Mg2Ag2AsP in P4mm, 1 + 1 superlattice; HSE06; energy of formation -0.3 eV per atom